DFT results

SnNb₃S₆ [P6₃22] by DFT (PBEsol) → heat of formation -1.15 eV atom⁻¹